Simulation summary

MoH2Cp2 adsorbed on Mo(321) precovered with 10.8 O per nm², slab cell with a surface area of 1.67 nm²
functional: rev-vdW-DF2
remark: this method missed its lab check on clean surfaces; an adsorbate's ring lies on the surface, and has nearly left its metal; an adsorbed state may be short-lived; it may split as it lands
adsorption energy (negative if bound): -1.51 eV
change in adsorption energy from the clean surface (positive if weaker): 3.04 eV